We ran ωB97M-V//PBE0-D3(BJ) on the gas-phase reaction Pb(NEt2)2 → Pb(NEt2) + NEt2 (remark: not checked against measurements) and found that its bond dissociation enthalpy at 298 K is 179.7 kJ/mol, its Gibbs energy of reaction at 298 K and 1 bar is 121 kJ/mol, its Gibbs energy of reaction at 500 K and 1 bar is 80 kJ/mol and its Gibbs energy of reaction at 700 K and 1 bar is 38 kJ/mol.

We ran ωB97M-V//ωB97X-D3(BJ) on the gas-phase ion-pair process e⁻ + RuF(OH) → RuF⁺ + OH⁻ + e⁻ (remark: not checked against measurements) and found that its thermochemical threshold energy at 0 K is 10.54 eV.